Calculated properties

According to DFT-PBEsol, the (110) surface of Zr2TaFe (P4mm) (8.8 Å film) has a density of states within about 0.2 eV of the Fermi level of 0.972 states/eV per atom and a largest spin moment on one atom of 0.000 μB.
At the DFT (LDA) level, Ca8Rh (1 1 1) (Fm-3m) (19.1-Å-thick slab) (remark: doubtful) shows a density of states within about 0.2 eV of the Fermi level of 0.961 states/eV per atom.